| compound | symmetry | system | functional | remark | result |
|---|---|---|---|---|---|
| Al$_{2}$Cu$_{2}$Ag$_{3}$ (11-20) | R3m, no. 160 | slab thickness = 4.2 Å | PBEsol | - | density of states N(E) averaged over approximately E$_{F}$ ± 0.2 eV 0.474 states/eV per atom |
| AlCu$_{2}$Hf (10-10) | P6$_{3}$/mmc, no. 194 | slab thickness = 7.2 Å | HSE03 | - | density of states N(E) averaged over approximately E$_{F}$ ± 0.2 eV 0.407 states/eV per atom |
| NiSb$_{2}$ (001) | Pa-3, no. 205 | slab thickness = 6.2 Å | r2SCAN+rVV10 | - | density of states N(E) averaged over approximately E$_{F}$ ± 0.2 eV 0.287 states/eV per atom |
| tetragonal MoO$_{2}$ | - | - | PBEsol | - | density of states N(E) averaged over approximately E$_{F}$ ± 0.2 eV 0.539 states/eV per atom; spin polarization near the Fermi level 36.53 % |
| Rh$_{3}$ScY$_{2}$ | - | (010) slab, ~14 Å thick ({110} of the parent cubic lattice) | PBEsol | doubtful | density of states N(E) averaged over approximately E$_{F}$ ± 0.2 eV 0.600 states/eV per atom |
| YRh2Sn | P63/mmc | - | AM05 | - | density of states N(E) averaged over approximately E$_{F}$ ± 0.2 eV 0.747 states/eV per atom |
| Al$_{2}$InZr (100) | I-4m2, no. 119 | slab thickness = 6.0 Å | PBEsol | doubtful | density of states N(E) averaged over approximately E$_{F}$ ± 0.2 eV 0.724 states/eV per atom |
| NiNbGe (100) | Pnma, no. 62 | slab thickness = 9.4 Å | LDA | - | density of states N(E) averaged over approximately E$_{F}$ ± 0.2 eV 0.944 states/eV per atom |
| Ti$_{4}$C$_{2}$O (001) | C2/m, no. 12 | slab thickness = 13.9 Å | r2SCAN+D3(BJ) | - | density of states N(E) averaged over approximately E$_{F}$ ± 0.2 eV 0.531 states/eV per atom |
| Mg$_{2}$Ge | P-62m, no. 189 | - | HSE06 | - | density of states N(E) averaged over approximately E$_{F}$ ± 0.2 eV 0.158 states/eV per atom |
| Zn$_{2}$Ca$_{2}$Sr (100) | I4/mmm, no. 139 | slab thickness = 9.8 Å | LDA | - | density of states N(E) averaged over approximately E$_{F}$ ± 0.2 eV 0.897 states/eV per atom |
| Al$_{3}$CoTi$_{4}$ (010) | Cm, no. 8 | slab thickness = 4.5 Å | r2SCAN | - | density of states N(E) averaged over approximately E$_{F}$ ± 0.2 eV 0.535 states/eV per atom; spin polarization near the Fermi level 23.86 %; maximum spin magnetic moment on a single atom 1.723 μ_B |
| Co$_{2}$RuTa (100) | I4/mmm, no. 139 | slab thickness = 5.5 Å | v2-sregTM | - | density of states N(E) averaged over approximately E$_{F}$ ± 0.2 eV 1.461 states/eV per atom |
| Y5PtS4 | I4/mmm | (100) surface, 5.9 Å film | HSE06 | - | density of states N(E) averaged over approximately E$_{F}$ ± 0.2 eV 0.462 states/eV per atom |
| BiAuPd$_{2}$ | - | (110) slab, ≈9 Å thick, Au → Cu substitution at the outermost Au sites | HSE12s | doubtful | density of states N(E) averaged over approximately E$_{F}$ ± 0.2 eV 0.388 states/eV per atom |
| CuNiMo (11-20) | P-6m2, no. 187 | slab thickness = 10.2 Å | HISS | - | density of states N(E) averaged over approximately E$_{F}$ ± 0.2 eV 0.640 states/eV per atom |
| ReUB$_{4}$ (010) | Cmmm, no. 65 | slab thickness = 9.3 Å | PBEsol | - | density of states N(E) averaged over approximately E$_{F}$ ± 0.2 eV 0.727 states/eV per atom |
| Zr$_{2}$Si | I4/mmm, no. 139 | - | r2SCAN+rVV10 | - | density of states N(E) averaged over approximately E$_{F}$ ± 0.2 eV 0.560 states/eV per atom |
| AuPdPt$_{2}$Mg$_{4}$ (10-10) | R-3m, no. 166 | slab thickness = 3.9 Å | HSE06 | doubtful | density of states N(E) averaged over approximately E$_{F}$ ± 0.2 eV 0.265 states/eV per atom |
| CuAuSrGe$_{2}$ (100) | I-4m2, no. 119 | slab thickness = 10.9 Å | HSEsol | doubtful | density of states N(E) averaged over approximately E$_{F}$ ± 0.2 eV 0.393 states/eV per atom |
| MgNiIn | Pnma | (010) surface, 10.7 Å film | HSE06 | - | density of states N(E) averaged over approximately E$_{F}$ ± 0.2 eV 0.394 states/eV per atom |
| L12 Rh$_{3}$Nb (111) | - | slab thickness = 11.1 Å | HSE06 | - | density of states N(E) averaged over approximately E$_{F}$ ± 0.2 eV 0.691 states/eV per atom |
| La$_{4}$CaN$_{4}$ (101) | I4/m, no. 87 | slab thickness = 8.9 Å | LDA | - | density of states N(E) averaged over approximately E$_{F}$ ± 0.2 eV 0.669 states/eV per atom |
| Co2PtNi2 | I4/mmm | - | HSE03 | doubtful: the run may have ended in a false, metastable or unconverged electronic or spin state | density of states N(E) averaged over approximately E$_{F}$ ± 0.2 eV 0.593 states/eV per atom; spin polarization near the Fermi level -59.41 %; maximum spin magnetic moment on a single atom 2.086 μ_B |
| Ga$_{2}$Ag$_{3}$ (10-11) | R-3, no. 148 | slab thickness = 12.0 Å | LDA | doubtful | density of states N(E) averaged over approximately E$_{F}$ ± 0.2 eV 0.306 states/eV per atom |
| SnSc$_{2}$O$_{2}$ (100) | I4/mmm, no. 139 | slab thickness = 7.1 Å | LDA | - | density of states N(E) averaged over approximately E$_{F}$ ± 0.2 eV 0.259 states/eV per atom |
| NiCo$_{2}$VSi$_{5}$ (11-20) | P3m1, no. 156 | slab thickness = 7.5 Å | PBEsol | - | density of states N(E) averaged over approximately E$_{F}$ ± 0.2 eV 0.531 states/eV per atom |
| In$_{2}$Au$_{3}$Pd$_{2}$ (100) | C2/m, no. 12 | slab thickness = 8.6 Å | vdW-DF3-opt2 | doubtful | density of states N(E) averaged over approximately E$_{F}$ ± 0.2 eV 0.415 states/eV per atom |
| AuPt$_{5}$V$_{4}$ | P4/mmm, no. 123 | - | r2SCAN+SOC | - | density of states N(E) averaged over approximately E$_{F}$ ± 0.2 eV 0.646 states/eV per atom |
| TaNi2P2 | P-3m1 | - | TM | - | density of states N(E) averaged over approximately E$_{F}$ ± 0.2 eV 0.548 states/eV per atom |
| PtHf$_{6}$Te$_{2}$ (10-10) | P-62m, no. 189 | slab thickness = 6.6 Å | PBEsol | - | density of states N(E) averaged over approximately E$_{F}$ ± 0.2 eV 1.119 states/eV per atom |
| BaYCo4P4 | P4/mmm | - | r2SCAN | - | density of states N(E) averaged over approximately E$_{F}$ ± 0.2 eV 0.746 states/eV per atom; arithmetic mean of the Voigt and Reuss shear moduli 72.29 GPa; Young's modulus (Voigt–Reuss–Hill average) 180.0 GPa; elastic stiffness constant C$_{11}$ 249.3 GPa; elastic stiffness constant C$_{12}$ 62.44 GPa; elastic stiffness constant C$_{13}$ 76.39 GPa |